Calculated properties

[hybrid DFT (HSE06)] baddeleyite-type HfO₂, (La_Hf–Liᵢ) defect complex, charge +1, spin 1/2, about C1 symmetry, nucleus: O with 1 O at 2.13 Å and 4 Hf at 2.18 to 2.73 Å, with the most spin: ¹⁷O principal hyperfine coupling constant (smallest in magnitude) = 24.1 MHz, principal component of A(¹⁷O) with the second-largest magnitude = 25.3 MHz, largest-magnitude principal value of the ¹⁷O hyperfine tensor = -262 MHz, core-polarization contribution to the ¹⁷O isotropic hyperfine coupling constant = 82.0 MHz
[hybrid DFT (HSE06)] θ-Al₂O₃, (Mg_Al–Mg_Al) defect complex, charge 0, spin 1, on the Al site with 6 O at a mean 1.93 Å and the Al site with 6 O at a mean 1.93 Å, about Ci symmetry, nucleus: O with 3 Al at 1.77 to 1.88 Å, 2.61 Å from the atom with the most spin, mean of 2 alike: ¹⁷O principal hyperfine coupling constant (smallest in magnitude) = -0.60 MHz, principal component of A(¹⁷O) with the second-largest magnitude = -0.68 MHz, largest-magnitude principal value of the ¹⁷O hyperfine tensor = -15.7 MHz, core-polarization contribution to the ¹⁷O isotropic hyperfine coupling constant = 4.02 MHz